Simulation summary

## the aqueous cleavage of the Sn-O bond of Sn(OH)3-OSn(OH)3 (a cluster model of SnO2) by F⁻, 3 further explicit waters, etchant at 1 mol/L, a path on which the metal first binds the new group
r2SCAN-D4/SMD//B3LYP-D4 results
remark: this method missed its lab check; the change with temperature is unreliable; another path, with a much lower barrier, may be taken instead; the metal has fewer neighbors than in many solids, so may react far more easily than its film; the metal may hold too few waters; ωB97M-V's barriers on metals are below measured ones; forms with a further bridge, which can be much lower, were left out
base-10 logarithm of the per-bond Eyring rate in s⁻¹ at 80 °C and an etchant concentration of 1 mol L⁻¹: 6.9

## aqueous cleavage of the Si-O bond of SiH(SiH3)2-OH (a cluster model of silicon) by HF with H3O⁺, 3 further explicit waters, etchant at 1 mol/L, its parts already together, associative path
LC-ωPBE-D3(BJ)/SMD//B3LYP-D4 results
remark: this method missed its lab check; the change with temperature is unreliable
log10 of the per-bond transition state theory rate in s⁻¹ at 80 °C with 1 M preformed etchant complex: 5.0

## the aqueous cleavage of the Si-N bond of Si(OH)3-NHSiH3 (a cluster model of silicon nitride) by two HF, 3 further explicit waters, etchant at 1 mol/L, its parts already together, associative path
r2SCAN-D4/SMD//B3LYP-D4 results
remark: this method missed its lab check; the change with temperature is unreliable; ωB97M-V's Si-N barriers are far below those from measured etch rates
log10 of the per-bond transition state theory rate in s⁻¹ at 80 °C with 1 M preformed etchant complex: 7.0

## aqueous cleavage of the Al-N bond of [Al(OH)3-NH2]⁻ (a cluster model of AlN in an alkali) by acid hydrolysis with H3O⁺, 3 further explicit waters, etchant at 1 mol/L, hydrolysis
DLPNO-CCSD(T)/CBS//B3LYP-D4 plus ωB97M-V/SMD solvation results
remark: this method missed its lab check; the change with temperature is unreliable; the metal has fewer neighbors than in many solids, so may react far more easily than its film; the metal may hold too few waters; ωB97M-V's barriers on metals are below measured ones
base-10 logarithm of the per-bond Eyring rate in s⁻¹ at 80 °C and an etchant concentration of 1 mol L⁻¹: 8.5
base-10 logarithm of the per-bond Eyring rate in s⁻¹ at 160 °C and an etchant concentration of 1 mol L⁻¹: 9.5

## the aqueous cleavage of the Si-O bond of Si(CH3)3-OH (a cluster model of a low-k organosilicate) by H3PO4, 3 further explicit waters, etchant at 1 mol/L, direct path with no adduct
ωB97M-V/C-PCM//B3LYP-D4 results
remark: this method missed its lab check; the change with temperature is unreliable; a structure keeps a stray imaginary mode
base-10 logarithm of the per-bond Eyring rate in s⁻¹ at 80 °C and an etchant concentration of 1 mol L⁻¹: -3.2
base-10 logarithm of the per-bond Eyring rate in s⁻¹ at 160 °C and an etchant concentration of 1 mol L⁻¹: -1.7

## aqueous cleavage of the Si-N bond of Si(OH)2-NH in the ring Si(OH)2NH(SiH2NH)3 (a cluster model of silicon nitride) by water, 3 further explicit waters, in pure water, associative path
LC-ωPBE-D3(BJ)/SMD//B3LYP-D4 results
remark: this method missed its lab check; the change with temperature is unreliable; a lower path may exist; ωB97M-V's Si-N barriers are far below those from measured etch rates
log10 k (Eyring, per bond, k in s⁻¹, 80 °C, pure water): -1.1
log10 k (Eyring, per bond, k in s⁻¹, 160 °C, pure water): -0.6

## the aqueous cleavage of the Ga-O bond of Ga(OH)2(H2O)-OIn(OH)2(H2O) (a cluster model of an oxide of In, Ga, Zn or Sn, such as IGZO or ITO) by HF2⁻, 3 further explicit waters, etchant at 1 mol/L, a path on which the metal first binds the new group
LC-ωPBE-D3(BJ)/SMD//B3LYP-D4 results
remark: this method missed its lab check; the change with temperature is unreliable; rough, as its top isn't a saddle; the metal has fewer neighbors than in many solids, so may react far more easily than its film; the metal may hold too few waters; ωB97M-V's barriers on metals are below measured ones; forms with a further bridge, which can be much lower, were left out
base-10 logarithm of the per-bond Eyring rate in s⁻¹ at 80 °C and an etchant concentration of 1 mol L⁻¹: 10.7

## the aqueous cleavage of the Zn-O bond of Zn(OH)(H2O)2-OSn(OH)3 (a cluster model of an oxide of In, Ga, Zn or Sn, such as IGZO or ITO) by acid hydrolysis with H3O⁺, 3 further explicit waters, etchant at 1 mol/L, hydrolysis
LC-ωPBE-D3(BJ)/SMD//B3LYP-D4 results
remark: this method missed its lab check; the change with temperature is unreliable; a structure keeps a stray imaginary mode; the metal has fewer neighbors than in many solids, so may react far more easily than its film; the metal may hold too few waters; ωB97M-V's barriers on metals are below measured ones; forms with a further bridge, which can be much lower, were left out
base-10 logarithm of the per-bond Eyring rate in s⁻¹ at 80 °C and an etchant concentration of 1 mol L⁻¹: 7.5
base-10 logarithm of the per-bond Eyring rate in s⁻¹ at 160 °C and an etchant concentration of 1 mol L⁻¹: 8.1

## aqueous Si-N bond scission in Si(NH2)3-N(SiH3)2 (a cluster representing silicon nitride) by HF in the presence of H3O⁺, 3 further explicit waters, etchant at 1 mol/L, its parts already together, associative path
r2SCAN-D4/SMD//B3LYP-D4 results
remark: this method missed its lab check; the change with temperature is unreliable; probably overstates the barrier, as another protonated group would leave first; ωB97M-V's Si-N barriers are far below those from measured etch rates
log10 of the per-bond transition state theory rate in s⁻¹ at 80 °C with 1 M preformed etchant complex: 1.6

## aqueous cleavage of the Si-O bond of Si(OH)2(O⁻)-OSiH3 (a cluster model of SiO2 in an alkali) by water, 3 further explicit waters, in pure water, associative path
r2SCAN-D4/SMD//B3LYP-D4 results
remark: this method missed its lab check; the change with temperature is unreliable
log10 k (Eyring, per bond, k in s⁻¹, 80 °C, pure water): 4.9
log10 k (Eyring, per bond, k in s⁻¹, 160 °C, pure water): 6.2

## silicon–carbon bond cleavage by the F⁻ ion in water for SiC or SiCO modeled as the cluster SiF3-CH(SiH3)2, 3 further explicit waters, etchant at 1 mol/L, associative path
ωB97M-V/C-PCM//B3LYP-D4 results
remark: this method missed its lab check; the change with temperature is unreliable
base-10 logarithm of the per-bond Eyring rate in s⁻¹ at 80 °C and an etchant concentration of 1 mol L⁻¹: -4.5

## aqueous cleavage of the Si-O bond of SiF-O at a corner of the cage Si4O6, whose other corners bear H (a cluster model of SiO2) by HF, 3 further explicit waters, etchant at 1 mol/L, associative path
PBE0-D3(BJ)/SMD//B3LYP-D4 results
remark: this method missed its lab check; the change with temperature is unreliable
base-10 logarithm of the per-bond Eyring rate in s⁻¹ at 80 °C and an etchant concentration of 1 mol L⁻¹: 5.6